Computed values

[PBEsol] Zn2MgO3 (#44): structural energy difference relative to the Cm form = -0.75 meV per atom